First-principles data

PBEsol+DMFT gives SrTi2O4 (space group Cmcm) a largest lasting moment of a d shell in the paramagnet of 0.251 μB, a largest instantaneous moment of a d shell of 1.330 μB and a mass enhancement of the quasiparticles of 1.498.

PBEsol+DMFT gives Y2TiMoCSi2 (space group P1) a largest lasting moment of a d shell in the paramagnet of 0.317 μB, a largest instantaneous moment of a d shell of 1.736 μB and a mass enhancement of the quasiparticles of 1.159.

PBEsol+DMFT gives Sr2FeZnO6 (space group Fm-3m) (at 3 GPa) a largest lasting moment of a d shell in the paramagnet of 2.876 μB and a largest instantaneous moment of a d shell of 3.144 μB.

PBEsol+DMFT gives ZrMn6GaSi5 (space group P-6m2) a largest lasting moment of a d shell in the paramagnet of 1.219 μB, a largest instantaneous moment of a d shell of 2.231 μB and a mass enhancement of the quasiparticles of 2.697.

PBEsol+DMFT gives BaCo2Si (space group P6_3/mmc) a largest lasting moment of a d shell in the paramagnet of 0.461 μB, a largest instantaneous moment of a d shell of 1.415 μB and a mass enhancement of the quasiparticles of 1.718.

PBEsol+DMFT predicts that Ba2PrRuO6 (space group P4/mmm) (+4.5% strain along the [100] axis, no transverse cell relaxation) has a largest lasting moment of a d shell in the paramagnet of 2.254 μB and a largest instantaneous moment of a d shell of 2.589 μB.

PBEsol+DMFT predicts that In3Ag2Co2Sb3 (space group P3m1) has a largest lasting moment of a d shell in the paramagnet of 0.181 μB, a largest instantaneous moment of a d shell of 1.364 μB and a mass enhancement of the quasiparticles of 1.233.

PBEsol+DMFT predicts that LuVF6 (space group Fm-3m) has a largest lasting moment of a d shell in the paramagnet of 1.964 μB and a largest instantaneous moment of a d shell of 2.080 μB.

PBEsol+DMFT predicts that MnPtPd2 (space group P4/mmm) (in the unit cell of MnPtNi2) has a largest lasting moment of a d shell in the paramagnet of 3.541 μB and a largest instantaneous moment of a d shell of 3.709 μB.

PBEsol+DMFT gives HfZrTiVS8 (space group P2/m) (on the lattice of HfZrTiSnS8) a largest lasting moment of a d shell in the paramagnet of 1.078 μB, a largest instantaneous moment of a d shell of 1.912 μB and a mass enhancement of the quasiparticles of 2.004.

PBEsol+DMFT predicts that antiperovskite FeCo3N (ε_[110] = -1.2%, uniaxial) has a largest lasting moment of a d shell in the paramagnet of 2.803 μB and a largest instantaneous moment of a d shell of 2.926 μB.

PBEsol+DMFT gives BaYFe2O5 (space group P4/mmm) (remark: not the ground state) a largest lasting moment of a d shell in the paramagnet of 4.124 μB and a largest instantaneous moment of a d shell of 4.181 μB.

PBEsol+DMFT predicts that Ta3Ni4 (space group I4/mmm) (+2% uniaxial strain along [100]) has a largest lasting moment of a d shell in the paramagnet of 0.043 μB, a largest instantaneous moment of a d shell of 1.043 μB and a mass enhancement of the quasiparticles of 1.137.

PBEsol+DMFT predicts that NbGeAs (space group P4/nmm) has a largest lasting moment of a d shell in the paramagnet of 0.049 μB, a largest instantaneous moment of a d shell of 1.709 μB and a mass enhancement of the quasiparticles of 1.065.

PBEsol+DMFT gives NiCr2S4 (space group Fd-3m) a largest lasting moment of a d shell in the paramagnet of 2.723 μB and a largest instantaneous moment of a d shell of 3.065 μB.

PBEsol+DMFT predicts that NbWCo10 (space group P312) (at p = 3 GPa) has a largest lasting moment of a d shell in the paramagnet of 0.472 μB, a largest instantaneous moment of a d shell of 1.733 μB and a mass enhancement of the quasiparticles of 1.675.